{"formula": "GaAl2AsSb2", "sg": "P3m1", "xc": "PBE", "remark": "without LO-TO splitting", "highest zone-center phonon [cm-1]": 340}
{"formula": "Cd2TeSe", "sg": "Cm", "xc": "r2SCAN", "volume [Å³/atom]": 32}
{"formula": "Al4As3Sb", "sg": "R3m", "case": "(11-20) surface, 8.3 Å film", "xc": "PBE", "electron affinity [eV]": 4.2}
{"formula": "divanadium nitride", "sg": "I4_1/amd", "case": "(110) surface, thickness t = 4.2 Å", "xc": "PBEsol", "surface energy [J/m2]": 3.1}
{"formula": "NiTeSe", "sg": "P3m1", "case": "(11-20) surface, 3.7 Å film", "xc": "PBEsol", "electron affinity [eV]": 4.3}
{"formula": "BiSb3", "sg": "Fm-3m", "xc": "PBEsol", "volume [Å³/atom]": 27}
{"formula": "vacancy-ordered double perovskite cesium tellurium iodide", "case": "point defect Se_Te, site fraction 1/4", "xc": "PET-MAD-S 1.6 (machine-learned potential)", "substitution energy [eV]": 1.1}
{"formula": "Zn2CdSb2P4", "sg": "P-42m", "case": "point defect Ga_Cd, site fraction 1/4", "xc": "r2SCAN", "substitution energy [eV]": 0.2}
{"formula": "TiBiRu2O6", "sg": "R3", "xc": "WC", "remark": "doubtful", "density of states within about 0.4 eV of the Fermi level [states/eV per atom]": 0.417, "spin polarisation near the Fermi level [%]": -38.90}
{"formula": "NbSnS2Se2", "sg": "P2/m", "xc": "LDA", "remark": "doubtful: the cell's symmetry or starting geometry may have kept it from a lower structure", "density of states within about 0.2 eV of the Fermi level [states/eV per atom]": 0.473}
{"formula": "Ba2AlAs", "case": "(010) film, about 8 Å thick (on the ordered crystal's own axes)", "xc": "LDA", "work function [eV]": 2.0}
{"formula": "TaWN2", "sg": "P3m1", "case": "(11-20) surface, thickness t = 7.5 Å", "xc": "LDA", "mean distance to the nearest neighbour [Å]": 1.986, "distance between the film's outermost nuclei [Å]": 6.610, "shortest distance between two atoms [Å]": 1.922}
{"formula": "ordered W0.5Mo0.5S1.25Se0.75", "sg": "Cm", "case": "sheet, 1 monolayer", "xc": "r2SCAN+D3(BJ)", "remark": "doubtful", "electron affinity [eV]": 3.9}
{"formula": "CuAlH4", "sg": "Cmmm", "case": "(100) surface, thickness t = 5.9 Å", "xc": "PBE+D3(BJ)", "electron affinity [eV]": 4.1}
{"formula": "SnBi2Sb2Te7", "sg": "P-3m1", "case": "point defect V_Bi[0], 36-atom host supercell", "xc": "PBE0", "net spin moment of the cell [μB]": 0.999, "largest spin moment on one atom [μB]": 0.062}
{"formula": "H4NF", "sg": "P6_3mc", "case": "(10-10) surface, thickness t = 11.3 Å", "xc": "LDA", "theoretical smallest direct gap [eV]": 5.913}
{"formula": "LaNbO4", "sg": "I41/a", "case": "(001) surface, 11.5 Å film", "xc": "optB88-vdW", "electron affinity [eV]": 3.0}
{"formula": "TaW2Si6", "sg": "Fmmm", "case": "(001) surface, thickness t = 20.7 Å", "xc": "optB86b-vdW", "work function [eV]": 4.6}
{"formula": "CsSrCl3", "sg": "Cmcm", "case": "(110) surface, 8.3 Å film", "xc": "PBEsol", "theoretical smallest direct gap [eV]": 4.801}
{"formula": "MoGeSi", "sg": "I4mm", "xc": "PBEsol", "lattice constant a [Å]": 3.242, "lattice constant c [Å]": 8.000, "density [g/cm³]": 7.767, "mean distance to the nearest neighbour [Å]": 2.614, "shortest distance between two atoms [Å]": 2.612}
{"formula": "Pd2Si", "sg": "P-62m", "xc": "PBE", "density of states within about 0.2 eV of the Fermi level [states/eV per atom]": 0.224}
{"formula": "SrAlSi", "sg": "P-6m2", "xc": "PBEsol", "formation energy [eV/atom]": -0.4}
{"formula": "AuCu3OS", "sg": "R3m", "case": "(11-20) surface, 9.8 Å film", "xc": "optB88-vdW", "ionization potential [eV]": 5.5}
{"formula": "A-type scandium oxide", "case": "(0001) surface, thickness t = 16.6 Å", "lab value": "bulk Sc2O3 (Ia-3): band gap 6.0 eV (approximate)", "xc": "HSE06", "theoretical smallest direct gap [eV]": 5.678}